Simulation summary

At the r2SCAN+rVV10 level, CdAlGeAs3 [Cc] shows a formation energy of -0.26 eV atom⁻¹.
At the r2SCAN+rVV10 level, Ru2HfSe6 [Pnnm] shows a formation energy of -0.66 eV atom⁻¹.
According to r2SCAN+rVV10, BeZnTe2 [Cmmm] has a formation energy of -0.41 eV atom⁻¹.
According to r2SCAN+rVV10, Au4PCl [C2/m] has a formation energy of -0.12 eV atom⁻¹.
At the DFT-r2SCAN level, TaSc3Ag6LaKO12 [P312] shows a formation energy of -2.22 eV atom⁻¹.
According to DFT-r2SCAN, Ni2Ba3P4 [P41212] (spin-restricted) has a formation energy of -0.88 eV atom⁻¹.
At the DFT-PBEsol level, GaCr2Ti2C3 [P63/mmc] shows a formation energy of -0.56 eV atom⁻¹.
According to r2SCAN+rVV10, V2Rh3O10 [P-421m] has a formation energy of -1.70 eV atom⁻¹.
At the DFT-r2SCAN level, Mo3Ni2N6 [P63/mcm] shows a formation energy of -0.27 eV atom⁻¹.
At the r2SCAN+rVV10 level, Bi2PdMg [P-3m1] shows a formation energy of -0.28 eV atom⁻¹.
According to DFT-r2SCAN, Ca2PtGeP4 [Cmmm] has a formation energy of -0.63 eV atom⁻¹.
According to r2SCAN+rVV10, IrRuO5 [Pmn21] has a formation energy of -0.95 eV atom⁻¹.